Calculated properties

ZnTe (F-43m), F on Te's site, charge +1, F relaxed off the site by r²SCAN => off-centre shift of fluorine relative to the lattice site 0.92 Å